DFT results

At the ωB97X-D3(BJ) level, the gas-phase ligand-exchange reaction WH2(O)F2 + BH3 → WH3(O)F + BH2F shows a R_W–F (reacting bond in reactant 1) of 1.87 Å, a Mayer's bond order for the reacting tungsten-fluorine bond in the first-listed reactant of 0.96, a net charge on the W atom in reactant 1 by Hirshfeld partitioning of 0.80 e, a d(B–H) of the reacting bond in the second reactant of 1.20 Å, a Mayer bond order (MBO) of the reactive B–H bond in the second reactant of 0.98 and a Hirshfeld atomic charge q(B) in the second reactant of 0.18 e.